| Crystal | Space group | System | Method | Remark | Formation energy [eV] |
|---|---|---|---|---|---|
| akimotoite (magnesium metasilicate) | #148 | point defect H_i[0], relative to the pure elements, supercell of 40 atoms | PBE+D3 | doubtful: it includes the strain energy of another functional's geometry | 5.06 |
| TiSnSe2Te2 | Pm | neutral Se vacancy (next to 2 Sn and 1 Ti), 24-atom cell, from the pure elements | rev-vdW-DF2 | - | 1.13 |
| Hf2ZrTiO8 | #82 | point defect Ti_Hf[0] (4-fold site), relative to the pure elements, supercell of 24 atoms | GGA-PBE | doubtful | 1.59 |
| NiPtCd2Al8 | P2/m | neutral Al vacancy (next to 3 Cd and 1 Pt), 24-atom cell, from the pure elements | GGA-PBEsol | - | 0.40 |